Computed values

bare (001) surface of C54-TiSi₂, surface Si atom (bonded to 4 Ti and 2 Si, and to 2 C and Co of the adsorbate; level with the adsorbate-free surface's top heavy atom) beside intact adsorbed dicobalt hexacarbonyl tert-butylacetylene, areal coverage of 0.64 per square nanometer by r²SCAN+rVV10 (remark: the thin slab distorts; the surface is metastable, as it has a lower form; partly dissociated, with a bond stretched by over 18%) -> shortest bond length Si-Ti 2.58 Å, longest bond length Si-Ti 2.90 Å, shortest bond length Si-Si 2.60 Å, longest bond length Si-Si 2.61 Å, shortest bond length Si-C (to the adsorbate) 2.12 Å, longest bond length Si-C (to the adsorbate) 2.18 Å